Task: estimate the PBE+D3(BJ) result for a sheet of TaSTe (space group R3m) (3 layers).
Answer: density of states within about 0.2 eV of the Fermi level 0.738 states/eV per atom

Q: What does DFT-r2SCAN give for monoclinic iridium telluride IrTe2(100) surface (space group C2/m, No. 12) (slab thickness = 10.0 Å)?
A: The density of states within about 0.2 eV of the Fermi level is 0.443 states/eV per atom.

Task: estimate the DFT-PBE result for orthorhombic calcium carbide CaC2 (space group Cmcm, No. 63).
Answer: density of states within about 0.2 eV of the Fermi level 0.186 states/eV per atom

Task: estimate the DFT (LDA) result for B2 AuMg (space group Pm-3m, No. 221).
Answer: density of states within about 0.2 eV of the Fermi level 0.272 states/eV per atom and mean Fermi velocity 13.07 10⁵ m/s